| compound | space group | case | functional | remark | result | experiment |
|---|---|---|---|---|---|---|
| Pd₂SeTe | P-6m2, No. 187 | -1% biaxial strain in the (11-20) plane | PET-OMAD-S (machine-learned potential) | - | volume 19.4 Å³/atom | - |
| neodymium iron silicide (Nd₂Fe₁₅Si₂) | R-3m, No. 166 | - | GGA-PBE | - | volume 13.5 Å³/atom | - |
| Ca-Pb-Sn compound Ca₂PbSn₅ | Pmmm, No. 47 | - | GGA-PBEsol | - | formation energy -0.45 eV/atom | - |
| CoZn5O6 | P3m1 | - | HSEsol | - | largest spin moment on one atom 2.661 μB | - |
| B2 CoAl | Pm-3m | - | GGA-PBE | - | lattice constant a 2.851 Å; density 6.157 g/cm³; mean distance to the nearest neighbour 2.469 Å | a = 2.863 Å (B2), density = 6.1 g/cm³ |
| Ti2VMoN4 | Cm | - | GGA-PBE | - | volume 9.6 Å³/atom | - |
| cesium tantalum sulfide (CsTaS₃) | P6₃mc, No. 186 | - | r²SCAN | - | lattice constant a 7.416 Å; lattice constant c 6.040 Å; density 4.734 g/cm³; mean distance to the nearest neighbour 2.593 Å; shortest distance from Cs to its first shell of neighbours 3.712 Å; longest distance from Cs to its first shell of neighbours 3.806 Å | - |
| sodium magnesium arsenide (NaMgAs) | P4/nmm, No. 129 | -0.5% uniaxial strain along [100] | GGA-PBEsol | - | lowest optical phonon at the zone centre (negative if imaginary) 89.26 cm⁻¹ | - |
| hafnium niobium carbide (HfNbC₂) | P-6m2, No. 187 | on the lattice of TiNbC2 | GGA-PBE | - | mean distance to the nearest neighbour 2.233 Å; mean distance from the Hf site to its 6 nearest neighbours 2.276 Å | - |
| Li2CuO2 | C2/c | -1.5% uniaxial strain along [100] | SCAN | - | density of states within about 0.2 eV of the Fermi level 0.438 states/eV per atom | - |
| indium gallium antimonide (In₃GaSb₄) | P-43m, No. 215 | - | GGA-PBE | - | volume 35.3 Å³/atom | - |
| scandium indium gallium nitride (Sc₂In₃GaN₆) | Cm, No. 8 | -1.2% biaxial strain in the (001) plane | DFT-LDA | - | electron effective mass 0.24 m_e | - |
| ruthenium cobalt nickel silicide (RuCoNiSi₆) | I4mm, No. 107 | at 3 GPa | r²SCAN | - | density of states within about 0.2 eV of the Fermi level 0.314 states/eV per atom | - |
| Ni2ZrTiO6 | R3 | - | SevenNet-l3i5 (machine-learned potential) | - | elastic constant C44 58.43 GPa; Poisson's ratio (Hill average) 0.334; longitudinal speed of sound in a polycrystal 6.780 km/s; transverse speed of sound in a polycrystal 3.385 km/s; elastic Debye temperature 507.7 K | - |
| scandium manganese iron oxide (Sc₂MnFeO₆) | R3, No. 146 | - | revPBE | not the ground state | magnetic moment 0.70 μB/atom | - |
| NbSi₃C₂Ge₂ | Amm2, No. 38 | - | GFN1-xTB (tight binding) | doubtful: it relaxed to a cell whose proportions differ from the given one's by over 8% | volume 16.3 Å³/atom | - |